Simulation summary

formula	system	theory	result
initially bare Mo(110), then modified (added N: 14.3 per nm²)	recoil ejection of N from the surface, kick along the outward normal to the N atom, which has 2 N-Mo bonds to the surface and is outermost, 0.84 nm² cell at 0 K, one trajectory after a recoil of 8.372 eV	r2SCAN molecular dynamics	atomic-sphere-projected spin magnetic moment of the nitrogen at 68.85 fs into the trajectory 1.89 Bohr magnetons
bare GaN(10-10) surface	recoil ejection of N from the surface, kick along the outward normal to the N atom, which has 3 N-Ga bonds to the surface and is outermost, 0.99 nm² cell at 0 K, one trajectory after a recoil of 8.135 eV	r2SCAN molecular dynamics	atomic-sphere-projected spin magnetic moment of the nitrogen at 68.63 fs into the trajectory 1.84 Bohr magnetons; atomic-sphere-projected spin magnetic moment of the nitrogen at 87.64 fs into the trajectory 1.89 Bohr magnetons
bare cubic TaN(100)	recoil ejection of N from the surface, kick 25° from the outward normal at a random open azimuth to the N atom, which has 5 N-Ta bonds to the surface and is outermost, 0.77 nm² cell at 0 K, one trajectory after a recoil of 10.02 eV	r2SCAN molecular dynamics	atomic-sphere-projected spin magnetic moment of the nitrogen at 73.92 fs into the trajectory 1.82 Bohr magnetons